According to N12, a neutral Pd-on-Cu antisite in NbPd6Cu in P4/mmm (32-atom cell) has a density of states within about 0.4 eV of the Fermi level of 0.793 states/eV per atom.
According to r2SCAN+SOC, trigonal Al2In2N3P in P3m1, No. 156 has a density of states within about 0.4 eV of the Fermi level of 0.128 states/eV per atom.
At the r2SCAN+rVV10 level, a Cd substitutional on Al (Cd_Al) (site 3 of 3) in orthorhombic Ag4Al5Ca2 in Fmmm, No. 69 (1/15 substitution) shows a density of states within about 0.4 eV of the Fermi level of 0.297 states/eV per atom.
According to DFT-HSE06, a Cl substitutional on Se (Cl_Se) in rhombohedral La2PtSe in R-3m, No. 166 (1/7 substitution) has a density of states within about 0.4 eV of the Fermi level of 0.565 states/eV per atom.
According to r2SCAN-L, a neutral Ge vacancy (V_Ge) in trigonal GaGeY in P3m1, No. 156 (24-atom supercell) has a density of states within about 0.4 eV of the Fermi level of 0.336 states/eV per atom.
According to DFT-PBEsol, a vanadium substitutional on Pd (next to 5 Pd and 5 Ti) in tetragonal Pd5Ti3 in P4/mmm, No. 123 (1/20 substitution) has a density of states within about 0.4 eV of the Fermi level of 0.796 states/eV per atom, a spin polarisation near the Fermi level of 5.02 %, a net spin moment of the cell of 3.89 μB and a largest spin moment on one atom of 2.013 μB.
According to DFT-r2SCAN, Cu substituting for Zn in Hf3Pd3Zn2 in P63/mcm (1 in 8) (remark: doubtful: the average over energy may be far from the value at the Fermi level itself, and can even change the other way) has a density of states within about 0.4 eV of the Fermi level of 0.612 states/eV per atom.
According to DFT-HSE06, a Zr substitutional on Hf (Zr_Hf) (14-fold site) in cubic Hf4O in Pm-3m, No. 221 (1/32 substitution) has a density of states within about 0.4 eV of the Fermi level of 0.513 states/eV per atom.
At the r2SCAN+D3(BJ)-ATM level, orthorhombic MoNb2S8V in Imm2, No. 44 shows a density of states within about 0.4 eV of the Fermi level of 0.582 states/eV per atom.
According to AM05, a neutral Mg vacancy (site 5 of 5) in Mg15Si in P-6m2 (48-atom cell) has a density of states within about 0.4 eV of the Fermi level of 0.404 states/eV per atom.
At the MS1 level, a Cl substitutional on O (Cl_O) (site 2 of 3) in tetragonal Ba3O7Ru2 in I4/mmm, No. 139 (with 14.3% chlorine) shows a density of states within about 0.4 eV of the Fermi level of 0.282 states/eV per atom, a spin polarisation near the Fermi level of -61.72 %, a net spin moment of the cell of 3.032 μB and a largest spin moment on one atom of 1.422 μB.
According to SG4, delta-AuSn has a density of states within about 0.4 eV of the Fermi level of 0.340 states/eV per atom.
According to vdW-DF-C09, neutral interstitial O (O_i) in tetragonal GePdPt in P4/nmm, No. 129 (24-atom supercell) has a density of states within about 0.4 eV of the Fermi level of 0.224 states/eV per atom.
At the DFT-r2SCAN level, O substituting for C (site 4 of 6) in Ti2Ta2AlC3 in P3m1 (16.7% O) shows a density of states within about 0.4 eV of the Fermi level of 0.331 states/eV per atom.
According to DFT-PBEsol, a Cu substitutional on Fe (Cu_Fe) in tetragonal CaFeGe2Ir in I-4m2, No. 119 (1/5 substitution) has a density of states within about 0.4 eV of the Fermi level of 0.621 states/eV per atom, a net spin moment of the cell of 0.000 μB and a largest spin moment on one atom of 0.000 μB.
At the DFT-HSE06 level, an Al substitutional on Ta (Al_Ta) in alpha-ditantalum carbide (1/18 substitution) shows a density of states within about 0.4 eV of the Fermi level of 0.188 states/eV per atom.
At the MS-B86bl level, tetragonal CuIr4La2Si3 in P-4m2, No. 115 shows a density of states within about 0.4 eV of the Fermi level of 0.500 states/eV per atom.
At the DFT (LDA) level, a Ga substitutional on Zn (Ga_Zn) in monoclinic Sn2SrZn in P21/m, No. 11 (with 25% gallium) shows a density of states within about 0.4 eV of the Fermi level of 0.255 states/eV per atom.
At the r2SCAN+rVV10 level, a Ni substitutional on Pd (Ni_Pd) in tetragonal InPd2Y2 in P4/mbm, No. 127 (1/12 substitution) shows a density of states within about 0.4 eV of the Fermi level of 0.546 states/eV per atom.
According to DFT-r2SCAN, Co substituting for Pt in La2PtPd5 in Pbam (1 in 4) has a density of states within about 0.4 eV of the Fermi level of 0.279 states/eV per atom, a spin polarisation near the Fermi level of -15.90 %, a net spin moment of the cell of 2.019 μB and a largest spin moment on one atom of 1.873 μB.
According to DFT-HSE06, hexagonal Au3BaBi3 in P63/m, No. 176 has a density of states within about 0.4 eV of the Fermi level of 0.305 states/eV per atom.
At the SG4 level, a Hg substitutional on Ga (Hg_Ga) in hexagonal Cu3GaMg2 in P63/mmc, No. 194 (1/6 substitution) shows a density of states within about 0.4 eV of the Fermi level of 0.295 states/eV per atom.
At the DFT-PBEsol level, a neutral Ge vacancy (V_Ge) in hexagonal CuGeSr in P63/mmc, No. 194 (24-atom supercell) shows a density of states within about 0.4 eV of the Fermi level of 0.601 states/eV per atom.
At the r2SCAN+rVV10 level, a F substitutional on O (F_O) in tetragonal Cl5Fr2OW in I4mm, No. 107 (1/4 substitution) shows a density of states within about 0.4 eV of the Fermi level of 0.436 states/eV per atom.
At the HSE06+D3(BJ) level, a Sn substitutional on Ta (Sn_Ta) (site 1 of 2) in 4Hc-tantalum(IV) selenide (1/12 substitution) shows a density of states within about 0.4 eV of the Fermi level of 0.530 states/eV per atom.
According to HISS, tetragonal Ga8RhSc2 in P4/mmm, No. 123 has a density of states within about 0.4 eV of the Fermi level of 0.255 states/eV per atom.
According to DFT-PBEsol, an Ag substitutional on Zn (Ag_Zn) in monoclinic BaSn2Zn in C2/c, No. 15 (1/8 substitution) has a density of states within about 0.4 eV of the Fermi level of 0.316 states/eV per atom.
According to r2SCAN+D3(BJ), Ag4CuIn in P4/mmm (remark: doubtful) has a density of states within about 0.4 eV of the Fermi level of 0.288 states/eV per atom.
According to DFT-PBEsol, a neutral Ti antisite on the Nb site (Ti_Nb) (site 2 of 3) in trigonal C2Ge2Nb3Ti in P3m1, No. 156 (32-atom supercell) has a density of states within about 0.4 eV of the Fermi level of 0.476 states/eV per atom.
At the DFT-r2SCAN level, orthorhombic AlCu5Hg2 in Fmmm, No. 69 shows a density of states within about 0.4 eV of the Fermi level of 0.236 states/eV per atom.
At the MS1 level, cubic Mo2NbV in Fm-3m, No. 225 shows a density of states within about 0.4 eV of the Fermi level of 0.707 states/eV per atom.
According to DFT-r2SCAN, neutral interstitial H (H_i) in monoclinic Hf2NiSi2 in C2/m, No. 12 (30-atom supercell) (remark: doubtful: the average over energy may be far from the value at the Fermi level itself, and can even change the other way) has a density of states within about 0.4 eV of the Fermi level of 0.448 states/eV per atom.